First-principles data

[MEAM (force field)] Fe₂CoNi [P-6m2, #187]: lowest optical phonon frequency at Γ (imaginary shown as negative) = 95.50 1/cm
[PET-OMat-S (machine-learned potential)] Ir4GeSi3 [Pm]: lowest optical phonon frequency at Γ (imaginary shown as negative) = 83.79 1/cm
[DFT (PBE)] platinum diarsenide [Pnnm, #58]: lowest optical phonon frequency at Γ (imaginary shown as negative) = 93.41 1/cm
[DFT (PBEsol)] MnP-type platinum monosilicide, pressurized to 12 GPa: lowest optical phonon frequency at Γ (imaginary shown as negative) = 35.01 1/cm
[DFT (r2SCAN)] GeSi3 [P3m1], +3% biaxial strain in the (0001) plane: lowest optical phonon frequency at Γ (imaginary shown as negative) = 92.15 1/cm
[PET-OMat-S (machine-learned potential)] Ni₂HgSn [P-3m1, #164]: lowest optical phonon frequency at Γ (imaginary shown as negative) = 37.14 1/cm
[MACE-MPA-0 (machine-learned potential)] Ta₂NbCN₂ [Pm, #6]: lowest optical phonon frequency at Γ (imaginary shown as negative) = 81.54 1/cm
[SevenNet-0 (machine-learned potential)] YGeSbTe₄ [I-4m2, #119]: lowest optical phonon frequency at Γ (imaginary shown as negative) = -78.23 1/cm